Computed values

formula & space group & theory & remark & formation enthalpy [eV per atom] \\
\hline
orthorhombic NiGe & - & WC & doubtful: it includes the strain energy of another functional's geometry & -0.37 \\
ordered Si$_{2.5}$Ge$_{0.5}$C$_2$ & R3m, rhombohedral & rev-vdW-DF2 & - & -0.03 \\
IrCuAl$_4$ & I422, tetragonal & DFT-PBE & - & -0.43 \\
HfTa2ZrSi4 & Pmm2 & revTPSS & doubtful: it includes the strain energy of another functional's geometry & -0.43 \\
Zr2CSi & Pmmn & PET-MAD-S 1.6 (machine-learned potential) & - & -0.79 \\
MoReS$_4$ & C2/m, monoclinic & PBE+D3(BJ) & - & -0.71 \\
CrFeSb2 & P-3m1 & DFT (LDA) & doubtful: it includes the strain energy of another functional's geometry & 0.30 \\
ScTaO4 & Cmmm & DFT-r2SCAN & - & -3.43 \\